DFT results

- Mg$_6$ZnIn$_2$ (space group No. 189): r²SCAN lattice constant a 8.099 Å, unit cell dimension c 3.397 Å, density 3.794 g/cm³, average nearest-neighbor distance 2.881 Å, smallest interatomic separation 2.757 Å
- Zr2TaSi2 (space group P4/mbm), (100) surface, 17.1 Å film: r²SCAN DOS within ~0.2 eV of E$_F$ 0.642 states/eV per atom